compound, space group, system, functional, remark, result
CdMn2O4, Imma, -, DFT (PBEsol), -, magnetic moment 0.3 μ_B/atom
BaI4V, P2/m, -, DFT (PBEsol), -, magnetic moment 0.5 μ_B/atom
GeNi2, P4/nmm, "(001) biaxial strain, ε = +1%", MACE-MPA-0 (machine-learned potential), -, V/N 13 A^3/atom
Ni5Cu3, Cmmm, -, HSE12s, -, magnetic moment 0.6 μ_B/atom
Mg6Pd2AlGa, Pmm2, -1% uniaxial strain along [010], HSE06 hybrid DFT, -, "DOS within ~0.2 eV of EF 0.307 states/eV per atom; σ (uniaxial, tension positive) -0.798 GPa"
Cu4O6SnZr, Cm, -, MACE-MPA-0 (machine-learned potential), without LO-TO splitting, top zone-centre optical mode 621 cm⁻¹
LaMnNSi, P4/nmm, -, DFT-LDA, -, bulk modulus B 161 GPa
Ag7Cu, P4/mmm, -1% biaxial strain in the (110) plane, GFN1-xTB (tight binding), -, E(ε) − E(0) 1.069 meV atom⁻¹; average in-plane stress (tensile positive) -0.954 GPa